Simulation summary

r2SCAN predicts that cubic Fe₃NbTe₄ (P-43m) has a highest spin moment of any atom of 3.065 μ_B.

HSE06 gives orthorhombic Cr₂KF₇ (Cmmm) (remark: not the ground state) a highest spin moment of any atom of 2.591 μ_B.

AM05 predicts that orthorhombic Al₂Ni₃Co (Pmmm) (spins 120° spiral) has a highest spin moment of any atom of 1.496 μ_B and an E − E(parallel-spin start) of -4.804 meV per Co atom.

rVV10 predicts that cubic C₄H₁₂Br₄FeP (F-43m) (+1% biaxial strain in the (001) plane) has a highest spin moment of any atom of 3.676 μ_B, an E_strained − E_unstrained of 0.173 meV per atom and an avg. in-plane stress (+ = tension) of 0.190 GPa.

HISS gives rhombohedral CdMn₃O₄ (R-3m) a highest spin moment of any atom of 4.322 μ_B.

Hartree-Fock gives O (P42/mnm) a highest spin moment of any atom of 0.908 μ_B.

mTASK predicts that monoclinic FeCsI₂Br (C2/m) (spins parallel) has a highest spin moment of any atom of 3.637 μ_B.

r²SCAN+rVV10 gives orthorhombic CoC₄N₂H₄Cl₂ (Cmmm) a highest spin moment of any atom of 0.989 μ_B.

M08-SO predicts that monoclinic NiLaBaSbO₆ (Cm) has a highest spin moment of any atom of 1.757 μ_B.

PBEsol predicts that orthorhombic RuCrP (Pnma) (+0.8% biaxial strain in the (001) plane) has a highest spin moment of any atom of 2.401 μ_B, an E_strained − E_unstrained of 1.749 meV per atom and an avg. in-plane stress (+ = tension) of 2.910 GPa.

PBEsol gives tetragonal CuCoTi (I4mm) (at 7.5 GPa) (remark: doubtful: a reported test of magnetic order or of stability may not show what is said of it) a highest spin moment of any atom of 0.330 μ_B.

r2SCAN predicts that hexagonal PuCl₃ (P6₃/m) has a highest spin moment of any atom of 5.004 μ_B.